{"compound": "Ag2ZnSiTe4", "space_group": "I-4, #82", "system": "temperature: 300", "method": "derived from AMSET without the carriers' screening of phonons (r²SCAN's bands fitted to HSE06's, with spin-orbit coupling), and from the phonons' Boltzmann equation (r²SCAN)", "p-type zT_max at 600 K with κ_lat extrapolated from 300 K": 0.93}
{"compound": "Ag2HgSiTe4", "space_group": "Pc, #7", "method": "derived from AMSET without the carriers' screening of phonons (r²SCAN's bands fitted to HSE06's, with spin-orbit coupling), and from the phonons' Boltzmann equation (r²SCAN)", "p-type zT_max at 600 K with κ_lat extrapolated from 300 K": 1.08}